Al(CH3)2Cp adsorbed on Al/Sc-terminated Al3Sc(111) by rev-vdW-DF2 → change in zero-point energy upon adsorption -0.02 eV, net charge of the adsorbed species by Bader analysis -0.57 e, ΔΦ_ads at an area of 1.16 nm² per adsorbate -0.30 eV, highest unscaled harmonic adsorbate frequency ω_max 3131 cm-1